We ran hybrid DFT (HSE06) on a strontium-on-titanium substitution in rhombohedral BaTiO<sub>3</sub> (each chemical potential set to the energy per atom of the pure element) (remark: a hybrid suits this metal reservoir poorly; not checked against measurements) and found that its formation energy with Fermi level at valence band top (charge 0) is 6.85 eV.